DFT results

- gas-phase reaction MoOF4 + Si(NH2)(OSiH3)3 → MoO(NHSi(OSiH3)3)F3 + HF, second reactant: a molecular model of an amino group on oxide; surface modeled: silicon oxynitride: ωB97M-V//ωB97X-D3(BJ) (remark: not checked against measurements; the new group bends back onto the metal, which a surface may not allow) enthalpy of reaction at 298 K 13.0 kJ/mol, ΔrG(100 °C, 1 bar) 32.9 kJ/mol, ΔrG(200 °C, 1 bar) 38.1 kJ/mol, ΔrG(300 °C, 1 bar) 43.1 kJ/mol, ΔrG(400 °C, 1 bar) 48.0 kJ/mol
- clean W(110) surface, reaction MoCl5 → MoCl4* + Cl* at a full inhibitor layer of butylamine (bound by BuNH2 → C4H10N* + ½ H2; 6.1 per nm²), 1.48 nm² surface unit cell, gas-phase pressure of 10 Pa: transition-state theory on optB88-vdW//r²SCAN+rVV10 (remark: not checked against measurements; each molecule is taken to wait as the bound ion; from a constrained structure, not a true saddle; the adsorbed precursor is ionized, so this holds only at about one per cell; the top may be a constrained point on the way into the layer; with estimated vibrations) log10 of the rate constant from the adsorbed state in s⁻¹ at 400 °C -12.0
- amorphous In-Ga-Zn oxide (In:Ga:Zn = 3:1:2), O atom (bonded to 2 In and 1 Ga; 2.61 Å from the defect) at an O vacancy holding one H (charge +1; as H on metal; the missing O was bonded to 3 In and 1 Ga; nearest metals In at 2.0 Å, In at 2.2 Å, In at 2.3 Å, Ga at 2.8 Å and Zn at 3.2 Å): DFT-r2SCAN (remark: not checked against measurements; a learned potential made the glass; without the cell's charged background, about 0.2 eV higher per unit of positive charge; with the core hole its sign may differ) initial-state contribution to the O 1s binding energy shift from the average over O atoms in the defect-free film 0.09 eV, O 1s BE shift (initial state only, same atom, defective minus pristine) 0.12 eV
- adsorbate-free TiN(100) paired with non-crystalline SiO2 bearing 4.1 OH per square nanometre, initial uptake of RuO4 after the inhibitor pyridine (100 Pa; a full layer wherever it stays), precursor supplied at 10 Pa: transition-state theory on rev-vdW-DF2//r²SCAN+rVV10 (no better than guessing on published processes) (remark: this method missed its lab check on sticking probabilities; first steps on ideal surfaces, not a film's selectivity; one patch of a glass that a learned potential made; the limits are for a further step that takes 1 s or no time; the slab has a lower form; this approach missed its lab check on selectivity; uptake on TiN(100) may be too high) lower limit of lg(r_TiN(100)/r_SiO2) at 150 °C 12.2, lower limit of lg(r_TiN(100)/r_SiO2) at 250 °C 10.7, lower limit of lg(r_TiN(100)/r_SiO2) at 350 °C 9.6, upper estimate of the log10 relative uptake rate, TiN (100) versus SiO2, at 150 °C 24.7, upper estimate of the log10 relative uptake rate, TiN (100) versus SiO2, at 250 °C 23.1, upper estimate of the log10 relative uptake rate, TiN (100) versus SiO2, at 350 °C 21.9